Compound	Case	Method	Remark	Result
amorphous HfO2 surface with an OH density of 6.7 nm⁻²	(cyclopentadienyl)tris(dimethylamido)zirconium adsorbed on a full inhibitor layer of butanethiol (bound by BuSH + OH* → C4H9S* + H2O; 3.3 per nm²), 1.19 nm² supercell, gas pressure 10 Pa	transition-state theory on ωB97M-V//r2SCAN+rVV10	not checked against measurements; one patch of a glass that a learned potential made; with estimated vibrations	lg θeq for molecular adsorption at 250 °C, with no reactions considered -6.4
clean (100)-oriented TiN surface	inhibitor layer of acetone (bound by acetone → C3H5O* + ½ H2), surface cell area 1.78 nm²	r2SCAN+rVV10	this method missed its lab check on layers' densities and losses	full-layer coverage, until sites run out or further molecules gain over 0.5 eV less than the first 3.4 molecules per nm²